First-principles data

formula, case, method, remark, result
adsorbate-free Mo (110) facet, "Ge atom (bonded to 4 Mo of the surface) of reacted GeCl4 (split into Ge (on Mo) and 4 × Cl (on Mo)), adsorbed at a surface density of 0.89 × 10¹⁴ per cm²", r2SCAN ΔSCF on r2SCAN+rVV10 geometries, not checked against measurements; a 3p hole stands in for the 3d one; other products may be lower, "shift in Ge 3d5/2 core ionisation energy (binding energy plus adsorbate-free surface work function) relative to germanium attached to 4 Cl in GeCl4 gas -6.98 eV; Ge 3d5/2 binding-energy shift excluding final-state relaxation, with the pre-adsorption surface work function added (reference: Ge bonded to 4 Cl in gas-phase GeCl4) -3.52 eV; final-state (FS) term of the Ge 3d5/2 CLS (ref. Ge bound to 4 Cl in GeCl4 gas, adsorbate-free surface WF added) -3.46 eV"
Ru(0001) slab with an ordered (2×2) overlayer of O adatoms in threefold hcp positions (¼ monolayer), "Ge atom (bonded to 4 Cl) of intact adsorbed GeCl4, adsorbed at a surface density of 0.99 × 10¹⁴ per cm²", PBEsol ΔSCF on r2SCAN+rVV10 geometries, "not checked against measurements; a 3p hole stands in for the 3d one; at best metastable, as a reacted form is lower", shift in Ge 3d5/2 core ionisation energy (binding energy plus adsorbate-free surface work function) relative to germanium attached to 4 Cl in GeCl4 gas -2.72 eV